Computed values

* beta-Si3N4 (P63/m), Bi on Si's site, net spin 1 μB at charge -2 and 0 μB at charge -3: r²SCAN + one-dimensional multiphonon theory with HSE06 coupling (remark: it has rearranged away from the named sites; one vibration describes it poorly; the repulsion is overstated; depends on where the coupling is taken; such values missed their lab check badly, and real capture can be far faster) direct non-radiative multiphonon capture cross-section for electrons at 300 K, defect initially in charge state -2 4.5e-21 cm²
* m-hafnium oxide, point defect Rhᵢ, total magnetic moment 0 μB for q = +3 and 1 μB for q = +2: r²SCAN + one-dimensional multiphonon theory with HSE06 coupling (remark: a lower electronic state was found; the host also self-traps holes; the repulsion is overstated; depends on where the coupling is taken; such values missed their lab check badly, and real capture can be far faster) hole capture cross section by direct multiphonon emission at 300 K for the defect in charge state +2 4.3e-24 cm²